First-principles data

Compound & Symmetry & System & Functional & Remark & Mean Fermi velocity [×10⁵ m/s] \\
\hline
AlB2-type LuB2 & P6/mmm & r2SCAN structure & LAK & - & 7.77 \\
rhombohedral LaNi$_2$Si & R$\bar{3}$m, #166 & after r2SCAN structural relaxation & HSE06 hybrid DFT & - & 7.27 \\
hexagonal ZrP & P63/mmc & r2SCAN structure & LAK & - & 5.38 \\
hexagonal Hf$_5$CuSb$_3$ & P6$_3$/mcm, #193 & after r2SCAN structural relaxation & HSE06 hybrid DFT & - & 5.13 \\
hexagonal LaGa$_2$ & P6/mmm, #191 & after r2SCAN structural relaxation & HSE06 hybrid DFT & the lattice has imaginary phonons at 295 K in one or more functionals & 6.59 \\
Heusler LiPd$_2$Ge & - & after r2SCAN structural relaxation & HSE06 hybrid DFT & the lattice has imaginary phonons at 295 K in one or more functionals & 10.0 \\
hexagonal NbRh$_3$ & P6$_3$/mmc, #194 & after r2SCAN structural relaxation & r2SCAN meta-GGA & - & 5.47 \\
C54 titanium disilicide & Fddd, #70 & r2SCAN-relaxed structure, a < b < c & DFT (PBEsol) & - & 6.49 \\
W2OsB2 & Pnnm & r2SCAN structure, axes c < a < b & r2SCAN meta-GGA & - & 3.85 \\
AuCu3-type LaPd$_3$ & - & after r2SCAN structural relaxation & HSE06 hybrid DFT & - & 9.28 \\
tetragonal AuPb$_2$ & I4/mcm, #140 & after r2SCAN structural relaxation & r2SCAN meta-GGA & - & 10.1 \\
orthorhombic Mo$_2$RuB$_2$ & Pnnm, #58 & relaxed using the r2SCAN functional, c the shortest axis and b the longest & r2SCAN with spin–orbit coupling & - & 3.09 \\